Calculated properties

Cu2Ta3 [I4/mmm, No. 139]; r2SCAN; a 3.259 Å; c-axis length 14.65 Å; density ρ 14.29 g cm⁻³; average nearest-neighbor distance 2.677 Å